- a-InGaZnO4 (cooling rate 270 K/ps), O atom (neighbours Ga at 1.84 Å (which has 4 O), Zn at 1.99 Å (4 O), Zn at 2.04 Å (4 O); 1.84 Å from the defect) at an O vacancy holding one H (charge +1; as H on metal; the missing O was bonded to 1 In and 2 Zn; nearest metals Zn at 1.8 Å, In at 2.2 Å, Zn at 2.3 Å, In at 2.8 Å and Ga at 3.1 Å): r2SCAN (remark: not checked against measurements; a learned potential made the glass; includes a lasting rearrangement of the glass; without the cell's charged background, about 0.2 eV higher per unit of positive charge; with the core hole its sign may differ) initial-state O 1s core-level shift (CLS) from the mean O binding energy in the defect-free film 0.14 eV, ΔEB(O 1s, initial state) with respect to the same site in the defect-free cell 0.65 eV